Computed values

## NiPd<sub>3</sub>Sb<sub>12</sub> [R-3, no. 148]
r²SCAN+rVV10 results
plasma frequency: 3.57 eV
rms Fermi velocity: 4.71 ×10⁵ m/s
resistivity times mean free path: 19.5 ×10⁻¹⁶ Ω m²
lowest plasma frequency: 3.48 eV
highest plasma frequency: 3.62 eV
resistivity times mean free path along best axis: 19.2 ×10⁻¹⁶ Ω m²

## Zn<sub>2</sub>MnTa<sub>2</sub>O<sub>8</sub> [C2/c, no. 15]
r²SCAN+U results
field gradient Vzz (Zn): 6.99 ×10²¹ V/m²
field gradient's asymmetry (Zn): 0.31
quadrupole coupling size (Zn): 20.6 MHz
highest NQR line (Zn): 6.08 MHz
field gradient Vzz (Mn): -1.11 ×10²¹ V/m²
field gradient's asymmetry (Mn): 0.67